reaction of Sc(CH₃CH(CH₂)CH₃)Br₂* with H* to form ScBr₂* and CH₃CH(CH₃)CH₃* on Al/Sc-terminated Al₃Sc(111) by RPBE//rev-vdW-DF2 (remark: this method puts whole depositions too far uphill) => energy of reaction with all species adsorbed separately -0.36 eV